- Sn (I41/amd), white-tin-type structure, in tension along [001], other stresses relaxed: r²SCAN (remark: past the first instability in r2SCAN) true stress in tension at 20% strain 3.62 GPa
- Ru (P63/mmc), ordered alloy with Ag on 1 of 16 Ru sites, neutral Ru15Ag cell of symmetry P-6m2, in tension along [0001], other stresses relaxed: PBEsol true stress in tension at 15% strain 34.7 GPa, true stress in tension at 17.5% strain 34.3 GPa, true stress in tension at 20% strain 33.3 GPa
- AlSb (F-43m), stretched along [110], otherwise unconstrained: PBEsol true stress in tension at 1% strain 0.75 GPa, true stress in tension at 2.5% strain 1.83 GPa, true stress in tension at 5% strain 3.46 GPa, true stress in tension at 7.5% strain 4.91 GPa, true stress in tension at 10% strain 6.16 GPa, true stress in tension at 12.5% strain 7.23 GPa
- AlAs (F-43m), constant hydrostatic P = −2 GPa, tension ∥ [100], other σij relaxed, σ and ε referenced to the state under P alone: RPBE true stress in tension at 1% strain 0.72 GPa, true stress in tension at 2.5% strain 1.84 GPa, true stress in tension at 5% strain 3.80 GPa, true stress in tension at 7.5% strain 5.81 GPa, true stress in tension at 10% strain 7.81 GPa, true stress in tension at 12.5% strain 9.77 GPa
- W (Im-3m), ordered alloy formed by replacing 1 out of every 16 W atoms with Sb, charge-neutral W15Sb cell with Pm-3m symmetry, uniaxial tensile loading along [100], all other stress components relaxed to zero: RPBE true stress in tension at 1% strain 2.86 GPa, true stress in tension at 2.5% strain 6.81 GPa, true stress in tension at 5% strain 12.4 GPa, true stress in tension at 7.5% strain 16.5 GPa, true stress in tension at 10% strain 19.3 GPa, true stress in tension at 12.5% strain 20.6 GPa
- AlCo (Pm-3m), stretched along [100] with all other stress components relaxed to a constant 4 GPa hydrostatic pressure, stress and strain in excess of their hydrostatic values: RPBE true stress in tension at 1% strain 1.89 GPa, true stress in tension at 2.5% strain 4.24 GPa, true stress in tension at 5% strain 7.38 GPa, true stress in tension at 7.5% strain 10.0 GPa, true stress in tension at 10% strain 12.4 GPa, true stress in tension at 12.5% strain 13.9 GPa
- RhAl (Pm-3m), in tension along [110], other stresses relaxed: r²SCAN (remark: past the first instability in r2SCAN) true stress in tension at 25% strain 34.1 GPa, true stress in tension at 27.5% strain 33.7 GPa, true stress in tension at 30% strain 32.8 GPa
- NbC (Fm-3m), stretched along [111], otherwise unconstrained: RPBE (remark: past the first instability in r2SCAN) true stress in tension at 27.5% strain 71.3 GPa, true stress in tension at 30% strain 72.5 GPa, true stress in tension at 32.5% strain 73.0 GPa, true stress in tension at 35% strain 73.0 GPa, true stress in tension at 37.5% strain 72.3 GPa, true stress in tension at 40% strain 69.9 GPa